Calculated properties

1. Al(CH3)F2 adsorbed on the W(110) surface: rev-vdW-DF2 (remark: some starts fell apart, so it may be short-lived) zero-point energy change on adsorption 0.01 eV, net Bader charge on the adsorbate -0.19 e, work function change on adsorption (one adsorbate per 1.14 nm²) -0.06 eV, highest harmonic wavenumber of the adsorbate 3027 cm-1
2. TaI3 adsorbed on the nitrogen-terminated (10-11) face of epsilon-phase TaN: rev-vdW-DF2 (remark: some starts fell apart, so it may be short-lived) zero-point energy change on adsorption 0.02 eV, net Bader charge on the adsorbate -0.13 e, work function change on adsorption (one adsorbate per 1.12 nm²) -0.17 eV, highest harmonic wavenumber of the adsorbate 190 cm-1